Simulation summary

| compound | space group | case | method | remark | result |
|---|---|---|---|---|---|
| orthorhombic In2PtBa | #63 | - | DFT (r2SCAN) | - | Pt d-orbital contribution to N(E_F) 0.188 per eV per Pt atom |
| trigonal Sb4As2Se3 | #164 | - | optB86b-vdW | - | formation enthalpy -0.14 eV/atom |
| α-selenium dioxide | - | - | r2SCAN+rVV10 | - | net spin moment 0.00 μB/atom |
| PbSb2O6 | P-31m | - | hybrid DFT (HSE06) | - | calculated minimum direct band gap 3.75 eV |
| rhombohedral Ti2AsTe2 | #166 | - | r2SCAN+DMFT at 600 K with a fixed double counting | - | percentage of magnetic-ion-derived states at the poorer edge of the DMFT gap E_g, reported as 0 if E_g is zero or set by a wide band 0.00 % |
| trigonal VCaTeO6 | #163 | u: 8.8, double counting: following, bands: r2scan, kelvin: 600 | r2SCAN+DMFT at 600 K with U = 8.8 eV | - | percentage of magnetic-ion-derived states at the poorer edge of the DMFT gap E_g, reported as 0 if E_g is zero or set by a wide band 79 % |
| beta-Y2Si2O7 | C2/m | (110) surface | DFT (r2SCAN) | - | valence band maximum below the vacuum level 6.52 eV |
| CsInH4 | I41/amd | - | DFT (r2SCAN) | the crystal is unstable | average E_des (full H2 desorption) 0.20 eV per molecule |
| tetragonal B5H9 (pentaborane) | #107 | - | diffusion Monte Carlo on cohesion (with LDA's fixed nodes, against r2SCAN) | - | cohesive energy correction ΔE_coh from diffusion quantum Monte Carlo -0.04 eV/atom |
| monoclinic InCaO2Cl | #12 | - | AFQMC on cohesion (with the RPA's size correction) | - | auxiliary-field QMC cohesive energy E_coh 4.64 eV/atom; proportion of the cohesion energy arising from correlation effects 35 % |
| hexagonal IrSr3N3 | #176 | - | DFT (r2SCAN) | - | cell volume per atom 19.4 Å3/atom |
| tetragonal FeNdSi3 | #107 | - | r2SCAN+rVV10 | 4f moments left out | net spin moment 0.00 μB/atom |